- CaMg2Ga2 (I4/mmm): HSE12s volume 23.1 Å³ per atom
- Ga$_4$InP$_5$ (R3m): PBEsol volume 21.1 Å³ per atom
- SnSi$_2$Ge$_3$ (P3m1), (0001) biaxial strain, ε$_∥$ = -1.5%, ε$_⊥$ = 0: r²SCAN (remark: doubtful: the gap is so narrow that the bands may be crossed or inverted) calculated smallest direct gap 0.032 eV
- GST124 (R3m), under +2.25% shear between [1$\bar{1}$00] and [0001]: LDA energy relative to the unstrained cell 0.777 meV/atom, shear stress 0.388 GPa
- Mg4Ga4PN3 (I4mm): r²SCAN density of states within about 0.4 eV of the Fermi level 0.137 states/eV per atom, highest zone-centre vibration of the computed cell 729.5 cm⁻¹
- Cr$_4$HfTi (F$\bar{4}$3m): LDA volume 13.3 Å³ per atom
- Co$_2$ZrP$_2$ (P$\bar{3}$m1), under uniaxial strain of +1% in the [11$\bar{2}$0] direction: HSE06 calculated band gap 0.00 eV
- Ge$_2$O$_3$ (P2$_1$/c): MACE-MPA-0 (machine-learned potential) lowest optical phonon at the zone centre (negative if imaginary) 83.01 cm⁻¹